Compound, Space group, Theory, Oxygen 2p occupation number per atom, Centre of gravity of the occupied O 2p states with respect to the top of the valence band [eV]
SmAsO4, I41/a, DFT (r2SCAN), 4.9, -2.17